First-principles data

crystal; space group; system; theory; remark; result
clean NiAl(110) surface; -; ordered monolayer of the amine C18H39N (R-NH2 → RNH2*, R = octadecyl), 3.46 × 10¹⁴ molecules/cm², 2 per cell; optB88-vdW on rev-vdW-DF2 geometries; "not checked against measurements; noisy by about 0.05 eV"; work function of the surface without the monolayer 4.90 eV
α-cristobalite SiO2(101) with 4.9 single silanols per nm²; -; "reaction O-Fe(iPr-amd)* + HCOOH → O-Fe(O2CH)* + HiPr-amd (co-reactant's ligand exchange; following O-H* + Fe(iPr-amd)2 → O-Fe(iPr-amd)* + HiPr-amd; the grafted Fe is bonded to one O and one OH of the surface; iPr-amd = N,N'-diisopropylacetamidinato), 1.63 nm² cell"; ωB97M-V//r²SCAN+rVV10; "r2SCAN+rVV10 missed its lab check on barriers; a lower path may exist"; "activation energy from the adsorbed state 0.06 eV; energy of the transition state above the separated reactants -0.58 eV; Eb,rev referenced to the adsorbed products 0.65 eV; overall energy barrier including desorption (largest rise from any state to a later one) 1.35 eV"
bond-breaking step CH3CH2I* → CH3CHI* + hydrogen adatom on rhodium (111) with a preadsorbed PF3 density of 3.0 nm⁻²; -; lateral cell area: 1.01 nm²; r²SCAN+rVV10//rev-vdW-DF2; "the same calculation in rev-vdW-DF2 missed its lab check on clean surfaces' barriers; the barrier may be too high, as the path starts above the reactants' lowest state; only an estimate, as no saddle converged; the slab's lower magnetic state isn't used; a reactant or product has no intact minimum; further bonds break past the saddle"; activation energy from the adsorbed reactant 0.76 eV
gaseous Zn(NHMe)2; -; name: bis(methylamido)zinc; G0W0@ωB97X-D3(BJ)//ωB97X-D3(BJ); not checked against measurements; "electron binding energy of occupied level 2, numbered downward from the highest with degenerate levels taken together 11.5 eV; electron binding energy of occupied level 3, numbered downward from the highest with degenerate levels taken together 12.0 eV; electron binding energy of occupied level 4, numbered downward from the highest with degenerate levels taken together 13.9 eV; electron binding energy of occupied level 5, numbered downward from the highest with degenerate levels taken together 13.9 eV; electron binding energy of occupied level 6, numbered downward from the highest with degenerate levels taken together 14.4 eV; electron binding energy of occupied level 7, numbered downward from the highest with degenerate levels taken together 15.2 eV"
[Ru(C2O4)(OH)(H2O)3]- in aqueous media; -; "octahedral, singlet, ligand bound by 2 carboxyl O; ligand, in any protonation state: oxalate"; B3LYP-D4/C-PCM with no outer waters; -; "r(O–H) for the most positive H 0.971 angstrom; vibrational ZPE 296.7 kJ/mol; number of atoms coordinated to Ru 6"
zinc-blende AlAs; F-43m; O on As's site next to a vacancy of Al, charge -2, atom: Al with 1 O at 1.91 Å and 3 As at 2.48 to 2.52 Å, 1.9 Å from the defect; r²SCAN; -; "Al Bader charge q (ground state) 2.09 e; change in Al Bader charge relative to the perfect crystal 0.10 e"
the sublimation Ga2(C12H27O4Si)2(Me)4(s) → Ga2(C12H27O4Si)2(Me)4(g) (C12H27O4Si has SMILES CC(C)(C)O[Si]([O-])(OC(C)(C)C)OC(C)(C)C); -; molecular crystal, space group Pnn2, 2 formula units per primitive cell, hypothetical packing copied from the Al analogue; r²SCAN-D4//rev-vdW-DF2; the same calculation in rev-vdW-DF2 missed its lab check on differences between like compounds; "electronic sublimation energy (no vibrational corrections) 135.3 kJ/mol; heat of sublimation at 298 K (approximated as static energy − 2RT) 130.4 kJ/mol; static sublimation energy (D4 dispersion term only) 108.7 kJ/mol"
the aqueous cleavage of the Si-O bond of SiH2(GeH3)-OH (a cluster model of SiGe) by H3PO4; -; 3 further explicit waters, etchant at 1 mol/L, direct path with no adduct; PBE0-D3(BJ)/SMD//B3LYP-D4; this method missed its lab check; "activation free energy at 25 °C (largest rise from the reactants or any earlier minimum) 63.4 kJ/mol; log10(k_Eyring/s⁻¹) per bond at 25 °C with 1 mol/L etchant 1.7"